Calculations on an ultrathin sheet of O3-CoO2 (4-layer stack) with HSE06+D3(BJ) (remark: doubtful) yield an electron affinity (EA) of 6.91 eV.
With DFT-LDA, we obtain for a sheet of YBiO2I2 (remark: doubtful) an ionization energy of 6.40 eV.
Calculations on As on the S site (AsS) (site 2 of 8) in ZrTi2SnS8 in P3m1 (1 in every 24 substituted) with r2SCAN+D3(BJ) yield an a of 3.549 Å, a cell length c of 23.16 Å, a ⟨d⟩ from the doped site to its 3 NNs of 2.678 Å and a change in cell volume per atom of -1.030 %.
Calculations on Si on the In site (SiIn) (site 2 of 2) in In2GaP3 in R3 (1 in every 16 substituted) with r2SCAN+rVV10 (remark: doubtful) yield a substitution energy E_sub of 1.13 eV.
Calculations on As substituting for N in AcZn2PN4 in I-42m (1 in 16) with r²SCAN (remark: doubtful) yield a substitution energy E_sub of 2.35 eV.
With HSE, we obtain for a neutral native O interstitial (O_i) in LaSc2O4 in Fd-3m (supercell of 56 atoms) a density of states N(E) averaged over approximately EF ± 0.4 eV of 0.068 states/eV per atom.
Calculations on BaCuMnSe3 in Cmcm with optB88-vdW yield a calculated Eg of 0.00 eV.
With BEEF-vdW, we obtain for a (1 0 0)-oriented surface of Ni5Sn in Cmmm (d_slab = 7.3 Å) a magnetic moment per atom of 0.16 Bohr magnetons per atom.
With SOGGA, we obtain for Zn on the Pt site (ZnPt) in La4Pt in I4/m (1 in every 5 substituted) a substitution energy E_sub of 1.36 eV.
Calculations on In3Ti2SnO6 in C2/m with r²SCAN yield a density of states N(E) averaged over approximately EF ± 0.4 eV of 0.281 states/eV per atom, a spin polarization near EF of 2.40 %, a Voigt–Reuss–Hill shear modulus of 62.64 GPa, an E_Hill of 162.5 GPa, a maximum atom-resolved spin moment of 0.462 Bohr magnetons and an excess enthalpy over a mechanical mixture of R-3m InSnO2 and R-3m InTiO2 of -88.10 meV atom⁻¹.
Calculations on W on the vanadium site (W_V) in Ti4VGe3 in C2/c (1 in every 4 substituted) with r²SCAN yield an a of 11.11 Å, a lattice constant b of 9.912 Å, a cell length c of 5.026 Å, a ⟨d⟩ from the doped site to its 6 NNs of 2.574 Å and a change in cell volume per atom of 0.496 %.
Calculations on Sn on the Ge site (SnGe) in HfRh6Ge3P in P-6m2 (1 in every 9 substituted) with optB88-vdW (remark: doubtful: it includes the strain energy of another functional's geometry) yield a substitution energy E_sub of 0.92 eV.
With SevenNet-l3i5 (machine-learned potential), we obtain for Ag2Cu3In in Cm a Voigt–Reuss–Hill shear modulus of 16.59 GPa, an E_Hill of 47.19 GPa, a νH of 0.422, a longitudinal wave speed cL in a polycrystal of 3.656 km s⁻¹, a S-wave velocity of the polycrystalline material of 1.340 km s⁻¹ and a θD^el of 181.2 K.
With r²SCAN, we obtain for Ag3Cu in P4/nmm an a of 2.884 Å, a cell length c of 15.21 Å, a crystallographic density Dx of 10.16 g/cm³, an average nearest-neighbor distance of 2.729 Å and a shortest interatomic contact of 2.461 Å.
With HLE17, we obtain for Zr on the vanadium site (Zr_V) (site 1 of 2) in V5MoSi2 in P-4m2 (1 in every 20 substituted) a density of states N(E) averaged over approximately EF ± 0.4 eV of 1.183 states/eV per atom.
Calculations on an ultrathin sheet of MoReSe4 in Pmmn (2-layer stack) with rVV10 yield a density of states N(E) averaged over approximately EF ± 0.2 eV of 0.490 states/eV per atom.